According to r2SCAN shifted to the HSE06 gap + SOC, NaAcO2 [I41/amd] has a refractive index at long wavelengths of 1.84, an electronic permittivity of 3.37, a refractive index at 589 nm of 1.87, a birefringence at long wavelengths of 0.039, a birefringence at 589 nm of 0.046 and a Abbe number of 31. At the r2SCAN level, ReGa4 [Im-3m] shows a states at the Fermi level per eV per atom of its element (Re 5d) of 0.52, a states at the Fermi level per eV per atom of its element (Ga 4s) of 0.009 and a states at the Fermi level per eV per atom of its element (Ga 4p) of 0.30. At the r2SCAN+U+rVV10 level, Co2MnO6 [P-1] shows a mean Bader basin volume (Co) of 6.7 Å³, a mean Bader basin volume (Mn) of 6.7 Å³ and a mean Bader basin volume (O) of 11.8 Å³. According to r2SCAN, Ca2CuAu3Zn4 [P-4m2] has a resistivity times mean free path along worst axis of 20.6 ×10⁻¹⁶ Ω m². According to r2SCAN, Hf3Ti2Zn [Cmmm] has a mean Bader basin volume (Hf) of 21.0 Å³, a mean Bader basin volume (Ti) of 15.5 Å³ and a mean Bader basin volume (Zn) of 21.6 Å³. At the r2SCAN level, HoPdGa [Pnma] shows a volume of 19.2 Å³ per atom. According to r2SCAN, LaY3Ag4 [P4/mmm] has a colour CIELAB (L*) of 72, a colour CIELAB (a*) of 8, a colour CIELAB (b*) of 6 and a colour CIELAB (C*) of 10. At the r2SCAN level, Pd4GaAs [Pnma] shows a resistivity times mean free path along worst axis of 28.3 ×10⁻¹⁶ Ω m². At the r2SCAN level, RhTi3Se6 [R-3] shows a mean interband ε2 from 800 to 2500 nm of 25. At the r2SCAN+rVV10 level, Ac4Ir2Se [R-3m] shows a mean Bader charge (Ac) of 1.41 e, a mean Bader charge (Ir) of -2.11 e and a mean Bader charge (Se) of -1.41 e. At the r2SCAN+rVV10 level, ScPSe2S2 [P-1] shows an electrons per atom (filled shells, Sc 3d) of 1.6, a band centre from the valence band top (filled shells, Sc 3d) of -2.31 eV, an electrons per atom (filled shells, P 3p) of 2.9, an electrons per atom (filled shells, Se 4p) of 4.5, a band centre from the valence band top (filled shells, Se 4p) of -2.26 eV and an electrons per atom (filled shells, S 3p) of 4.5. At the r2SCAN level, K3NpMo2O10 [P-1] shows a sizes of spin moments (with spin-orbit coupling, Np) of 1.45 μB. According to r2SCAN, YSc2Zn6 [P6/mmm] has a field gradient Vzz (Zn) of 7.58 ×10²¹ V/m², a field gradient's asymmetry (Zn) of 0.19, a quadrupole coupling size (Zn) of 22.4 MHz and a highest NQR line (Zn) of 6.66 MHz. At the r2SCAN level, PdPt2Al2 [P4/mbm] shows a permittivity at 633 nm (ε1) of -2.3 and a permittivity at 633 nm (ε2) of 17. At the r2SCAN+U level, alpha′-NaV2O5 shows a mean Bader charge (Na) of 0.90 e, a mean Bader charge (V) of 2.22 e and a mean Bader charge (O) of -1.07 e. According to r2SCAN, Nb5CrMn4 [P4/mmm] has a formation energy of 0.05 eV per atom.